Simulation summary

Cd3MgSe4 in P3m1, No. 156 by DFT (r2SCAN) => computed widest gap near the Fermi level 1.447 eV, computed gap between filled and empty levels 1.447 eV
hexagonal perovskite Nb4Ba5O15, In_Nb center (3-fold site), substituted fraction x = 1/4 by revM06 (remark: doubtful) => computed widest gap near the Fermi level 1.712 eV [experiment: undoped Nb4Ba5O15 (layered perovskite, P-3m1): band gap = 3.85 eV]
K$_3$B$_6$O$_{10}$Br in R3m, rhombohedral, K-site Rb, 1 in every 6 substituted by HSEsol => computed widest gap near the Fermi level 6.483 eV, computed gap between filled and empty levels 6.483 eV
calcite-type YbBO3, Al_B center, substituted fraction x = 1/8 by DFT (PBEsol) (remark: 4f levels left out) => computed widest gap near the Fermi level 5.019 eV, computed gap between filled and empty levels 5.019 eV
In5Al2As7 in I-4m2 by LC-ωPBE => computed widest gap near the Fermi level 5.214 eV, computed gap between filled and empty levels 5.214 eV
SnSi5C6 in Pmm2, No. 25, neutral v_Sn center, 48-site supercell by HSEsol => computed widest gap near the Fermi level 1.491 eV, computed gap between filled and empty levels 1.491 eV, net spin moment of the cell 2 μB, largest spin moment on one atom 0.496 μB
Sn2TiZrSe8 in P3m1, No. 156, Bi_Sn center (site 2 of 2), substituted fraction x = 1/6 by HSE06+D3(BJ) => computed widest gap near the Fermi level 0.295 eV, computed gap between filled and empty levels 0.000 eV
Ga3P2As in Pmn2_1, No. 31, Sb_As center, substituted fraction x = 1/4 by hybrid DFT (HSE06) => computed widest gap near the Fermi level 1.647 eV, computed gap between filled and empty levels 1.647 eV